Calculated properties

Task: estimate the r2SCAN+rVV10 result for the reaction Ru(EtCp)2 → C14H17Ru* + H* (by C-H scission; Ru(EtCp)2 = bis(ethylcyclopentadienyl)ruthenium) at a full inhibitor layer of octylphosphonic acid (bound by OctPO3H2 → PC8H18O3* + ½ H2; 5.7 per nm²), less one molecule per cell, on clean ruthenium (0001) surface (surface cell area 1.57 nm²) (remark: not checked against measurements; from a constrained structure, not a true saddle; the reference layer relaxed to a lower form).
Answer: ETS relative to the separated reactants 2.79 eV, transition-state energy relative to the adsorbed state 3.41 eV and transition-state energy difference between the inhibited and uninhibited surfaces (inhibited − uninhibited, each at its best site) 5.08 eV

Task: estimate the r2SCAN+rVV10 result for the reaction Y(MeCp)3 → C18H20Y* + H* (by C-H scission; Y(MeCp)3 = tris(methylcyclopentadienyl)yttrium) at a full inhibitor layer of (dimethylamino)trimethylsilane (bound by SiMe3(NMe2) → SiC5H14N* + ½ H2; 2.0 per nm²), less one molecule per cell, on clean tungsten (110) surface (surface cell area 1.48 nm²) (remark: not checked against measurements).
Answer: ETS relative to the separated reactants -1.48 eV, transition-state energy relative to the adsorbed state 1.12 eV, transition-state energy difference between the inhibited and uninhibited surfaces (inhibited − uninhibited, each at its best site) 2.30 eV and reaction energy from the separated reactants to the adsorbed products -2.74 eV

Task: estimate the r2SCAN+rVV10 result for the reaction [C4H9S]* + Ru(tmm)(CO)3 → [C4H9S]Ru(tmm)(CO)2* + CO (Ru(tmm)(CO)3 = tricarbonyl(trimethylenemethane)ruthenium) at a full inhibitor layer of butanethiol (bound by BuSH → C4H9S* + ½ H2; 5.9 per nm²) on clean copper (100) surface (surface cell area 1.01 nm²) (remark: not checked against measurements; from a constrained structure, not a true saddle).
Answer: ETS relative to the separated reactants 6.08 eV and transition-state energy relative to the adsorbed state 6.46 eV

Q: What does HSE06-D3(BJ)//r2SCAN+rVV10 give for the reaction O-H* + ZnEt2 → O-ZnEt* + C2H6 (ZnEt2 = diethylzinc) at a full inhibitor layer of aniline (bound by aniline + OH* → C6H6N* + H2O; 4.2 per nm²) on amorphous HfO₂ with 6.7×10¹⁴ OH/cm² (surface cell area 1.19 nm²) (remark: not checked against measurements; one patch of a glass that a learned potential made)?
A: The ETS relative to the separated reactants is 0.83 eV, the transition-state energy relative to the adsorbed state is 1.45 eV, the transition-state energy difference between the inhibited and uninhibited surfaces (inhibited − uninhibited, each at its best site) is 1.28 eV, the reaction energy from the separated reactants to the adsorbed products is -1.09 eV and the overall reaction energy, separated reactants to separated products is -1.24 eV.

Task: estimate the r2SCAN+rVV10 result for the reaction [C8H18O3P]* + Mo(CO)6 → [C8H18O3P]Mo(CO)5* + CO at a full inhibitor layer of octylphosphonic acid (bound by OctPO3H2 → PC8H18O3* + ½ H2; 5.0 per nm²), less one molecule per cell, on clean TiN(100) (surface cell area 1.78 nm²) (remark: not checked against measurements; from a constrained structure, not a true saddle).
Answer: ETS relative to the separated reactants 3.04 eV and transition-state energy relative to the adsorbed state 3.64 eV

Q: What does HSE06-D3(BJ)//r2SCAN+rVV10 give for the reaction O-H* + LaCp3 → O-La(C5H5)2* + CpH (LaCp3 = tris(cyclopentadienyl)lanthanum) at a full inhibitor layer of (dimethylamino)trimethylsilane (bound by SiMe3(NMe2) + H* → SiC3H9* + C2H7N; 2.8 per nm²), less one molecule per cell, on amorphous SiO₂ with 4.1×10¹⁴ OH/cm² (surface cell area 1.45 nm²) (remark: not checked against measurements; one patch of a glass that a learned potential made; the slab has a lower form)?
A: The ETS relative to the separated reactants is -0.21 eV, the transition-state energy relative to the adsorbed state is 0.82 eV, the transition-state energy difference between the inhibited and uninhibited surfaces (inhibited − uninhibited, each at its best site) is 0.60 eV, the reaction energy from the separated reactants to the adsorbed products is -0.68 eV and the overall reaction energy, separated reactants to separated products is -0.47 eV.

Q: What does rev-vdW-DF2//r2SCAN+rVV10 give for the reaction Al(iBu)3 → C12H26Al* + H* (by C-H scission; Al(iBu)3 = triisobutylaluminium) at a full inhibitor layer of butanethiol (bound by BuSH → C4H9S* + ½ H2; 5.9 per nm²), less one molecule per cell, on clean molybdenum (110) surface (surface cell area 1.54 nm²) (remark: not checked against measurements; an unconfirmed saddle)?
A: The ETS relative to the separated reactants is 0.91 eV, the transition-state energy relative to the adsorbed state is 1.55 eV and the transition-state energy difference between the inhibited and uninhibited surfaces (inhibited − uninhibited, each at its best site) is 3.04 eV.